C2H6S2 in #19 was studied in r²SCAN+rVV10, where its hole conductivity effective mass (directional harmonic mean) equals 3.562 m_0.
Within r2SCAN, CGaHf2 in #160 (under 6 GPa) is found to have a volume of 16 Å^3/atom.
C10H14MgN4O8 in #2 (under 1 GPa) was studied in HSE06+D3, where its d_max from N to its first coordination shell equals 1.326 Å and its (V − V0)/V0 equals -4.671 %.
NbWAl10 in P312 was studied in HSE06, where its lowest optical-branch frequency at the BZ center (negative for an imaginary mode) equals 130.4 cm-1.
Within r2SCAN, SnPd2Cu in P4/mmm is found to have a DOS within ~0.2 eV of EF of 0.397 states/eV per atom, an average Fermi velocity of 6.990 10⁵ m/s, a GH of 49.32 GPa, a VRH Young's modulus of 133.9 GPa, an elastic tensor component C11 of 201.5 GPa and an elastic tensor component C12 of 124.1 GPa.
Al2CoIr in #123 (biaxially strained by +2% in the (001) plane) was studied in PET-OMat-S (machine-learned potential), where its volume equals 13 Å^3/atom.
In2La6N in #225 was studied in vdW-DF-cx, where its volume equals 29 Å^3/atom.
Within rev-vdW-DF2, AsSeSn in #52 is found to have a CBM effective mass of 0.31 m_0.
Within MACE-MPA-0 (machine-learned potential), AsMg2O6Y in #146 (R3 configuration, 23% heteroatomic pairs) is found to have a heat of formation of -2.5 eV per atom.
Within rVV10, C5H12Se4 in #82 is found to have an elastic tensor component C11 of 20.17 GPa, an elastic tensor component C12 of 13.89 GPa, an elastic tensor component C13 of 7.62 GPa, an elastic tensor component C33 of 20.41 GPa and an elastic tensor component C44 of 0.07 GPa.
Within LDA, Al3Pu in #221 is found to have a heat of formation of -0.4 eV per atom. Experiment gives Al3Pu (phase not stated) a formation enthalpy of -180.8 kJ/mol.
Within HSE06, CsCaBiBr6 in P312 is found to have a cell length a of 7.531 Å, a unit cell dimension c of 8.060 Å, a crystallographic density Dx of 3.614 g cm⁻³ and a mean NN distance of 2.967 Å.
Within vdW-DF2, CoCu2Sc in #123 is found to have a DOS within ~0.2 eV of EF of 0.254 states/eV per atom and an average Fermi velocity of 3.773 10⁵ m/s.
Fe4MnNi3 in #47 was studied in PBEsol (remark: doubtful; without LO-TO splitting), where its ω_max(Γ) equals 292 cm-1.
Within r2SCAN, Au3PS4 in #121 is found to have a crystallographic density Dx of 7.427 g cm⁻³, a mean NN distance of 2.241 Å, a cell length a of 5.571 Å, a unit cell dimension c of 10.81 Å and a mean distance between the gold site and the 4 closest atoms of 2.508 Å.
S2Se2SnTi in #12 was studied in rVV10, where its volume equals 23 Å^3/atom.
Ag5Pd4 in #71 (in the unit cell of Pd4Cu5) was studied in PBEsol, where its ΘD (elastic) equals 382.7 K.
Within SevenNet-l3i5 (machine-learned potential), Li2AlH5 in P4/mmm (remark: without LO-TO splitting) is found to have an ω_max(Γ) of 2056 cm-1.
Within PBEsol, Co4GaRu3 in #123 (in the unit cell of Fe3Co4Ga) is found to have a net magnetization of 0.9 μB/atom.
SrCu4Sb4 in I4/m was studied in PBEsol, where its DOS within ~0.2 eV of EF equals 0.310 states/eV per atom, its GH equals 17.21 GPa, its VRH Young's modulus equals 46.91 GPa, its elastic tensor component C11 equals 88.14 GPa, its elastic tensor component C12 equals 25.52 GPa and its elastic tensor component C13 equals 46.74 GPa.
Ba4MgSn4Sr3 in #6 was studied in r2SCAN, where its CBM effective mass equals 0.20 m_0.
Within PBEsol, Co3Cu2Ni in #12 is found to have a net magnetization of 0.9 μB/atom.
CuO6V2 in #2 (uniaxial strain ε = +1% along [001]) was studied in HISS (remark: doubtful), where its hole conductivity effective mass (directional harmonic mean) equals 2.780 m_0.
Within PBEsol, ordered Hf0.125Zr0.125Ti0.75N in #69 (applied [100]–[010] shear of +3%) is found to have a DOS within ~0.4 eV of EF of 0.394 states/eV per atom, a ΔE vs. the undeformed cell of 4.426 meV atom⁻¹ and a shearing stress of 4.764 GPa.
Within AM05, AlLa2MnSe6 in #225 (remark: doubtful: it includes the strain energy of another functional's geometry) is found to have a heat of formation of -1.0 eV per atom.
WCo6 in I4/mmm was studied in PBEsol+SOC, where its calculated bandgap equals 0.0 eV.
Within HSE06, KP6 in Pm-3m (remark: doubtful) is found to have a DOS within ~0.2 eV of EF of 0.182 states/eV per atom.
NiAs-type PtSb was studied in HSE06, where its calculated bandgap equals 0.0 eV. Experiment gives it a band gap of 0 eV (B8_1, a metal, no gap).
MoN6TaW4 in #187 was studied in PET-MAD-S 1.6 (machine-learned potential), where its lowest optical-branch frequency at the BZ center (negative for an imaginary mode) equals 41.85 cm-1.
Within PBEsol, Al2AsIn3N2P2 in #6 (uniaxial strain ε = +2% along [001]) is found to have a volume of 20 Å^3/atom.
BiCsHIn in #156 (biaxially strained by -2% in the (0001) plane) was studied in HSE06 (remark: doubtful), where its calculated minimum direct band gap equals 0.627 eV.
GaSb in #225 was studied in PBEsol, where its elastic tensor component C44 equals 9.34 GPa, its Poisson's ratio (Voigt–Reuss–Hill average) equals 0.355, its longitudinal sound velocity vl (polycrystalline) equals 3.683 km/s, its aggregate shear-wave velocity VS equals 1.746 km/s and its ΘD (elastic) equals 205.3 K. As measured, GaSb (F-43m) has a longitudinal speed of sound of 4.26 km/s (298 K) and a transverse speed of sound of 2.52 km/s. As measured, GaSb (sphalerite, F-43m) has a Poisson's ratio of 0.3. As measured, GaSb (zincblende, F-43m) has a Debye temperature of 266 K (300 K).